DFT results

| compound | case | functional | remark | E_ads (negative for stable adsorption) [eV] |
|---|---|---|---|---|
| AlMe3 adsorbed on chlorinated rutile TiO2(110), with 2.6 terminal Cl and 2.6 bridging Cl per nm² | undissociated, 0.87 molecules/nm² | r²SCAN+rVV10 | not checked against measurements; depends on the slab's thickness; counts from the monomer, though the vapour can be largely dimers; at best metastable, as a reacted form is lower in r2SCAN+rVV10 | -1.18 |